monazite-type LaAsO4 in P21/c, No. 14, V_As[0] defect, 24-atom cell, chemical potentials of the pure elements / r2SCAN+D3(BJ)-ATM (remark: doubtful: it includes the strain energy of another functional's geometry) / formation energy: 8.07 eV
Mg3CdHg4Se8 in C2 / r²SCAN / effective mass of electrons: 0.26 mₑ
BiSbSe3 in Pmn21, sheet, 2 layers / SG4 / valence band maximum below the vacuum level: 5.09 eV
Ti5Co7 in P-3m1 / MACE-MPA-0 (machine-learned potential) / isotropic shear modulus μ (Hill approximation): 49.78 GPa / E_Hill: 136.1 GPa / elastic constant C11: 270.6 GPa / elastic constant C12: 129.8 GPa / elastic constant C13: 125.4 GPa / elastic constant C33: 235.8 GPa